{"compound": "Pb4SnTe5", "space_group": "I4/mmm", "system": "(100) surface, 6.8 Å film", "method": "DFT (LDA)", "workfunction [eV]": 4.53}
{"compound": "(101) Hf5Fe4Pd surface", "space_group": "P4/mmm", "system": "9.1 Å film", "method": "hybrid DFT (HSE06)", "remark": "doubtful", "workfunction [eV]": 3.91}
{"compound": "(100) Sc4Ru3Co surface", "space_group": "I4/mmm", "system": "6.7 Å film", "method": "hybrid DFT (HSE06)", "remark": "doubtful", "workfunction [eV]": 4.00}
{"compound": "Ag2MoBr6", "system": "neutral silver-site vacancy (VAg) in a sheet, 36-atom cell", "method": "DFT (PBEsol)", "workfunction [eV]": 5.80}